Computed values

Calculations on platinum substituting for aluminum in Al3N4Y (space group Cm) (ordered alloy, Wyckoff position 2a, coordinated by 4 N at an average distance of 1.95 Å) with DD-RSH-CAM yield a distance from the Pt atom to its nearest neighbour, N (charge -1) of 1.98 Å, a displacement of the Pt atom from the lattice site (charge -1) of 0.61 Å, a distance from the Pt atom to its nearest neighbour, N (charge -2) of 2.10 Å, a displacement of the Pt atom from the lattice site (charge -2) of 0.69 Å, a distance from the Pt atom to its nearest neighbour, N (charge -3) of 2.06 Å and a displacement of the Pt atom from the lattice site (charge -3) of 0.87 Å.